Calculated properties

* Mg3La2Co2 intermetallic (C2/m): PBEsol density of states within about 0.2 eV of the Fermi energy 0.845 states/eV per atom, spin polarization near the Fermi level -0.14 %, highest spin moment of any atom 0.448 μ_B
* La5PAs4 (100) surface (Immm), film thickness 6.5 Å: HSE03+SOC (remark: doubtful: this k-mesh is coarse for a metal) work function φ 3.4 eV
* Pd2AuTe6 (palladium gold telluride) (P-31m): LDA density of states within about 0.4 eV of the Fermi energy 0.535 states/eV per atom
* Mo3TaS7Te (P3m1), antimony at the sulfur position (site 1 of 7), 1-in-28 replacement: r2SCAN+D3(BJ) density of states within about 0.4 eV of the Fermi energy 0.181 states/eV per atom
* ScTi2Zn6 intermetallic (P6/mmm), (10-10) facet, film thickness 19.1 Å: HSE06 density of states within about 0.2 eV of the Fermi energy 0.629 states/eV per atom
* SnCd4S4Se (R3m), neutral cadmium vacancy (site 1 of 4), 30-atom supercell, referenced to the pure elements: TM (remark: doubtful: it includes the strain energy of another functional's geometry) defect formation energy 1.1 eV
* Ti2SiWC4 (Cm): PBEsol mean atomic volume 12 Å³ per atom
* MnP-type NiSi, neutral silicon vacancy, 32-site supercell: LDA density of states within about 0.4 eV of the Fermi energy 0.292 states/eV per atom
* ZrPt7Ge2 (I4/mmm), (100) surface, 4.0 Å film: r2SCAN density of states within about 0.2 eV of the Fermi energy 0.625 states/eV per atom
* YScInN3 (yttrium scandium indium nitride) (P4/nmm), (100) facet, film thickness 8.3 Å: PBEsol calculated bandgap energy 0.0 eV
* Cu2Sb-type AlMnGe, palladium at the aluminum position, 1-in-8 replacement: PBEsol a-axis lattice constant 3.813 angstrom, c-axis lattice parameter 5.916 angstrom, average nearest-neighbor distance at the 9-coordinate dopant site 2.657 angstrom, relative change in volume per atom -0.235 %
* Ta3B2 (P4/mbm), In substituting for Ta (12-fold site), 1 in 18: HSE06 substitutional energy 2.6 eV
* Mg2CdTe3 (magnesium cadmium telluride) (Cc), (010) facet, film thickness 6.8 Å: r2SCAN calculated bandgap energy 2.5 eV
* Hg3Zn4Te7 (mercury zinc telluride) (Cm), copper at the zinc position (site 4 of 4), 1-in-12 replacement: r2SCAN a-axis lattice constant 7.674 angstrom, lattice constant b 4.430 angstrom, c-axis lattice parameter 25.75 angstrom, average nearest-neighbor distance at the 4-coordinate dopant site 2.597 angstrom, relative change in volume per atom -0.909 %
* Ti2MoAl3 intermetallic, thin (100)-oriented layer, around 8 Å in thickness, indices relative to the ordered structure's axes, outermost Al exchanged for Ge: HSE06 work function φ 3.6 eV
* Hf5ZrRu6 intermetallic (Cmmm), (010) facet, film thickness 6.8 Å: GAM (remark: doubtful) density of states within about 0.2 eV of the Fermi energy 0.668 states/eV per atom